Calculated properties

Compound, Space group, Theory, B0 [GPa]
GaHg2CuSe4, I-4, r²SCAN+rVV10, 62
GaInZn3O6, R3m, DFT-r2SCAN, 167
Ta2NbSe2S4, Cm, r²SCAN+D4, 45
Ag4BaTe3, P4/mmm, r²SCAN+rVV10, 49
lithium aluminum selenide, I-42d, r²SCAN+rVV10, 42
Bi4SeS5, P2_1/m, r²SCAN+rVV10, 36
aluminum chloride, C2/m, r²SCAN+rVV10, 24
GaCuPt6, Fm-3m, DFT-r2SCAN, 242